DFT results

At the PBE level, the (100) surface plane of TaW (Cmmm, no. 65) (thickness t = 6.4 Å) shows a workfunction of 3.97 eV.